DFT results

Within RPBE ΔSCF on r2SCAN+rVV10 geometries, a Xe atom (bonded to Ir of the surface) of reacted XeF2 (split into Xe (on Ir) and 2 × F (on Ir)) on clean Ir(111) surface (coverage 0.98 × 10¹⁴ cm⁻²) (remark: its lab check passed, but had no case like this; other products may be lower) is found to have a Xe 3d5/2 core-level binding energy relative to E_F (calibrated against one experimental peak) of 669.16 eV. Within HSE06 ΔSCF on r2SCAN+rVV10 geometries, a Xe atom (bonded to Zn of the surface) of reacted XeF2 (split into Xe (on Zn) and 2 × F (on Ga)) on bare a-InGaZnO4 surface (coverage 0.86 × 10¹⁴ cm⁻²) (remark: its lab check passed, but had no case like this; one small patch, and a learned potential made the glass; other products may be lower) is found to have a Xe 3d5/2 core-level binding energy (CLBE, from the surface's pre-adsorption vacuum level, aligned to one measured peak) of 676.73 eV. A Xe atom (no bond to the surface) of reacted XeF2 (split into Xe (with no bond to the surface) and 2 × F (on Al)) on bare (110) face of NiAl (coverage 1.08 × 10¹⁴ cm⁻²) was studied in RPBE ΔSCF on r2SCAN+rVV10 geometries (remark: its lab check passed, but had no case like this; other products may be lower; the hole is probably overscreened in this small cell), where its Xe 3d5/2 core-level binding energy relative to E_F (calibrated against one experimental peak) equals 670.41 eV. A Xe atom (bonded to Zr of the surface) of reacted XeF2 (split into Xe (on Zr) and 2 × F (on Zr)) on ZrO2(-111) (monoclinic, clean surface) (coverage 0.75 × 10¹⁴ cm⁻²) was studied in HSE06 ΔSCF on r2SCAN+rVV10 geometries (remark: its lab check passed, but had no case like this; other products may be lower), where its Xe 3d5/2 core-level binding energy (CLBE, from the surface's pre-adsorption vacuum level, aligned to one measured peak) equals 675.71 eV. A Xe atom (no bond to the surface) of reacted XeF2 (split into Xe (with no bond to the surface), F (on Si) and CH3F (with CH3 from the slab, with no bond to the surface)) on (101)-oriented α-cristobalite SiO2 with surface concentrations of 2.4 × 10¹⁴ OSi(CH3)3/cm² and 2.4 × 10¹⁴ OH/cm² (coverage 0.61 × 10¹⁴ cm⁻²) was studied in PBEsol ΔSCF on r2SCAN+rVV10 geometries (remark: its lab check passed, but had no case like this; one of several forms of this termination; other products may be lower), where its Xe 3d5/2 core-level binding energy (CLBE, from the surface's pre-adsorption vacuum level, aligned to one measured peak) equals 675.14 eV. A Xe atom (no bond to the surface) of reacted XeF2 (split into Xe (with no bond to the surface) and 2 × F (on Si)) on Si(100)-(2×1) slab with one OH at the same end of every dimer in a row and one H at the opposite end (coverage 0.85 × 10¹⁴ cm⁻²) was studied in PBEsol ΔSCF on r2SCAN+rVV10 geometries (remark: its lab check passed, but had no case like this; other products may be lower), where its Xe 3d5/2 core-level binding energy (CLBE, from the surface's pre-adsorption vacuum level, aligned to one measured peak) equals 674.83 eV. Within r2SCAN ΔSCF on r2SCAN+rVV10 geometries, a Xe atom (bonded to W of the surface) of reacted XeF2 (split into Xe (on W) and 2 × F (on W)) on clean W(110) surface (coverage 0.88 × 10¹⁴ cm⁻²) (remark: its lab check passed, but had no case like this; other products may be lower) is found to have a Xe 3d5/2 core-level binding energy relative to E_F (calibrated against one experimental peak) of 670.20 eV.